isolated slab with 5 metal-atom layers built from bulk P42/nmc HfO2 in the (101) orientation, indexed on a 3.6 × 3.6 × 5.2 Å cell, with 6 H2O taken up on each face per 45 Å² cell / r2SCAN+rVV10 (remark: not checked against measurements) / distance between cation planes 1 and 2, counting inward from the surface (average of top and bottom faces) 2.966 Å / distance between cation planes 2 and 3, counting inward from the surface (average of top and bottom faces) 2.949 Å
isolated slab with 16 metal-atom layers built from bulk P42/nmc ZrO2 in the (100) orientation, indexed on a 3.6 × 3.6 × 5.2 Å cell, bare / r2SCAN+rVV10 (remark: not checked against measurements) / distance between cation planes 1 and 2, counting inward from the surface (average of top and bottom faces) 1.209 Å / distance between cation planes 2 and 3, counting inward from the surface (average of top and bottom faces) 2.369 Å / distance between cation planes 3 and 4, counting inward from the surface (average of top and bottom faces) 1.492 Å / distance between cation planes 4 and 5, counting inward from the surface (average of top and bottom faces) 2.021 Å / distance between cation planes 5 and 6, counting inward from the surface (average of top and bottom faces) 1.664 Å / distance between cation planes 6 and 7, counting inward from the surface (average of top and bottom faces) 1.890 Å
a free-standing (111) film of 5 cation layers cut from polar orthorhombic (Pca21) Hf0.5Zr0.5O2, polar axis c, Hf and Zr in alternate planes, with 3 H2O taken up on each face per 45 Å² cell / r2SCAN+rVV10 (remark: not checked against measurements) / interlayer separation Δz between cation planes 1 and 2 (plane 1 at the positive polar surface) 2.984 Å / interlayer separation Δz between cation planes 2 and 3 (plane 1 at the positive polar surface) 2.968 Å / interlayer separation Δz between cation planes 3 and 4 (plane 1 at the positive polar surface) 2.964 Å / interlayer separation Δz between cation planes 4 and 5 (plane 1 at the positive polar surface) 2.956 Å